Calculated properties

rhombohedral lithium metaniobate (R3c), Cr-for-Li substitution by r2SCAN with HSE06 band edges (remark: less sure for a partly filled d or f shell; a charge may not be stable; the host's gap is unsure; this method missed its lab check) → E(4+/3+) - E<sub>VBM</sub> 1.45 eV, E<sub>CBM</sub> - E(4+/3+) 3.58 eV